Formula & Symmetry & System & Method & Remark & Result & expt. \\
\hline
tetragonal MgZnSe2 & P-4m2 & SL with (m, n) = (3, 3) & DFT-PBEsol & - & mean lattice thermal conductivity at 300 K 10.19 W/(m K); lattice thermal conductivity across the c axis at 300 K 11.60 W/(m K); lattice thermal conductivity along the c axis at 300 K 7.360 W/(m K); mean lattice thermal conductivity at 300 K with a single isotope of each element 10.66 W/(m K) & - \\
emplectite (CuBiS2) & - & - & sX-LDA & - & calculated band gap 1.30 eV & band gap = 1.65 eV (approximate value) \\
Mg2ZrPt4Ge & P4/mmm & - & DFT-r2SCAN & - & density of states within about 0.2 eV of the Fermi level 0.549 states/eV per atom & - \\
rhombohedral Zr2AgAl3 & R-3m & - & HISS & - & volume 17.8 Å³ per atom & - \\
orthorhombic SrCa2SSe2 & Immm & - & DFT-HSE06 & doubtful: it includes the strain energy of another functional's geometry & energy of mixing from Sr3SSe2 and Ca3SSe2 in the Immm structure 13.39 meV/atom & - \\
Ti2Rh & I4/mmm & -1% biaxial strain in the (100) plane & DFT-HSE06 & - & volume 14.9 Å³ per atom & - \\
hexagonal InGaO3 & P63/mmc & - & DFT-HSE06 & - & calculated smallest direct gap 3.531 eV & InGaO3 (β-Ga2O3 type, C2/m): band gap = 3.3 eV (approximate) \\
orthorhombic BaLa2Zn2 & Cmmm & - & PET-OMat-S (machine-learned potential) & - & bulk modulus 13 GPa & - \\
trigonal Hf2ZrCN2 & P3m1 & +1.5% uniaxial deformation along [11-20] & DFT-PBEsol & without LO-TO splitting & top optical phonon 607 cm⁻¹ & - \\
rhombohedral KRb3SeTe & R3m & - & DFT (LDA) & - & volume 42.2 Å³ per atom & - \\
Cd5ZnSe2Te4 & P3m1 & - & DFT-PBEsol & - & shear modulus (Hill average) 15.60 GPa; Young's modulus (Hill average) 41.99 GPa; elastic constant C11 69.78 GPa; elastic constant C12 34.14 GPa; elastic constant C13 31.21 GPa & - \\
hexagonal MgCo5 & P-62m & in the unit cell of MgRh5 & PBEsol+DMFT & doubtful: a control may not isolate what it is meant to, or may not be quite as described & mass enhancement of the quasiparticles 3.412 & - \\
AlGaN2 & Cmmm & - & DFT-r2SCAN & - & highest zone-centre vibration of the computed cell 789.1 cm⁻¹; energy of mixing from GaN and AlN in the P42/mnm structure 6.401 meV/atom & - \\
orthorhombic LuAuOS & Cmme & - & DFT-HSE06 & - & volume 17.2 Å³ per atom & - \\
trigonal InGa2P3 & P3m1 & +0.8% equibiaxial strain in (0001) & DFT-HSE06 & - & calculated smallest direct gap 1.809 eV & - \\
rhombohedral Pb4Cd2SnTe7 & R3m & - & DFT-HSE06 & - & calculated smallest direct gap 0.924 eV & - \\
monoclinic GaAlB2N4 & Cm & -0.8% equibiaxial strain in (100) & TPSSh & - & calculated band gap 4.71 eV & - \\
cubic TiPt2In & Fm-3m & - & GAM & - & density of states within about 0.2 eV of the Fermi level 0.892 states/eV per atom; mean Fermi velocity 3.253 10⁵ m/s & - \\
monoclinic CsRbK2Au2Sb2 & Pm & -1% equibiaxial strain in (001) & DFT-r2SCAN & - & lowest optical phonon at the zone centre (negative if imaginary) 33.96 cm⁻¹ & - \\
Zr3TiN & Pm-3m & - & WC & - & density of states within about 0.2 eV of the Fermi level 0.984 states/eV per atom & - \\
SiH3Br & Cmc21 & at 3 GPa & MACE-MPA-0+D3(BJ) (machine-learned potential) & without LO-TO splitting & top optical phonon 2214 cm⁻¹ & - \\
rhombohedral In3Al2P4Sb & R3m & +4.5% equibiaxial strain in (0001) & PET-OMAD-S (machine-learned potential) & - & energy relative to the unstrained cell 36.65 meV/atom; mean in-plane stress, positive in tension 4.922 GPa & - \\
SrTeF6 & Fm-3m & - & DFT-HSE06 & - & density 3.013 g/cm³; mean distance to the nearest neighbour 2.111 Å; lattice constant a 8.987 Å; mean distance from the Sr site to its 6 nearest neighbours 2.427 Å & - \\
rhombohedral CaGeF6 & R-3m & - & SevenNet-0 (machine-learned potential) & - & energy relative to the R-3 structure 106.3 meV/atom & - \\